MnRhP [Pnma] by PBE → density 7.90 g/cm³, energy above competing phases 41 meV/atom, cohesive energy 4.97 eV/atom, states at Fermi level 0.26 per eV per atom
BiPd [R3m] by r2SCAN → density 11.06 g/cm³, energy above competing phases 89 meV/atom, cohesive energy 3.40 eV/atom, states at Fermi level 0.45 per eV per atom; vs experiment: BiPd (sobolevskite, P63/mmc): density = 11.88 g/cm³ (X-ray density)
Hg₂AgAsS₄ [Cm] by r²SCAN+rVV10 → density 6.30 g/cm³, cohesive energy 2.67 eV/atom
TcMoF₇ [Cmmm] by r²SCAN+U → density 4.25 g/cm³, energy above competing phases 45 meV/atom
GaI₃O₉ [P6₃] by r²SCAN+rVV10 → density 5.35 g/cm³, cohesive energy 3.23 eV/atom
CoSr₂O₂Cl₂ [I4/mmm] by r²SCAN+U → density 4.47 g/cm³, energy above competing phases -33 meV/atom
Ga₂Co₂ScLi [Cmc2₁] by PBEsol → density 6.15 g/cm³, states at Fermi level 0.91 per eV per atom
FeMn₂F₇ [C2/m] by r²SCAN+U → density 3.49 g/cm³, energy above competing phases 45 meV/atom
Co₃CuKO₈ [C2/m] by r²SCAN+U → density 3.80 g/cm³, energy above competing phases 60 meV/atom
Ag₂B₄O₇ [P6̄] by r²SCAN+rVV10 → density 4.82 g/cm³, energy above competing phases 57 meV/atom, cohesive energy 5.97 eV/atom
changchengite (IrBiS) by r²SCAN+rVV10 → density 12.31 g/cm³, energy above competing phases -44 meV/atom, cohesive energy 4.77 eV/atom; vs experiment: density = 12.41 g/cm³ (pyrite type, 298 K, ordered, X-ray density)
RbF [R3m] by r²SCAN+rVV10 → density 3.99 g/cm³, energy above competing phases 18 meV/atom, cohesive energy 3.76 eV/atom; vs experiment: RbF (Fm-3m): cohesive energy = 169.8 kcal/mol, or 3.682 eV per atom; RbF (halite type, Fm-3m): density = 3.86 g/cm³
BeV₂TiGe [I4/mmm] by r2SCAN → density 5.79 g/cm³, cohesive energy 4.77 eV/atom, states at Fermi level 0.43 per eV per atom
Sr₂GeS₄ [P2₁] by r2SCAN → density 3.30 g/cm³, energy above competing phases 42 meV/atom, cohesive energy 4.35 eV/atom; vs experiment: Sr2GeS4 (monoclinic, P21/m): density = 3.56 g/cm³ (calculated from X-ray cell)
ReFe₂ZnO₆ [R3] by r2SCAN → density 7.26 g/cm³, energy above competing phases 82 meV/atom, cohesive energy 5.12 eV/atom
Y6PdI10 [P-1] by r²SCAN+rVV10 → density 5.07 g/cm³, energy above competing phases -1 meV/atom, cohesive energy 4.07 eV/atom